{"compound": "tetragonal Al3 Ga1 Sb4", "space_group": "I-42m, #121", "method": "rev-vdW-DF2", "calculated widest gap near the Fermi level [eV]": 0.735, "calculated gap between filled and empty levels [eV]": 0.735}